According to PBEsol, Ti2NiPd [P4mm] has a ΔE_f of -0.42 eV/atom.